Q: What does r2SCAN+rVV10 give for Cd5MnPt6 (Immm)?
A: The electronic density of states near the Fermi level (within about 0.4 eV) is 0.256 states/eV per atom, the spin polarisation near the Fermi level is -2.70 % and the largest on-site spin moment is 4.281 μB.

Task: estimate the OFR2 result for YLuCr2O8 (I-4m2) (AFM stacking of FM (001) layers).
Answer: electronic density of states near the Fermi level (within about 0.4 eV) 0.419 states/eV per atom and largest on-site spin moment 0.862 μB

Q: What does HISS give for ZnMoN2 (P3m1)?
A: The electronic density of states near the Fermi level (within about 0.4 eV) is 0.290 states/eV per atom.

Q: What does MVS give for ZrSn2Te6 (P-31c)?
A: The electronic density of states near the Fermi level (within about 0.4 eV) is 0.426 states/eV per atom.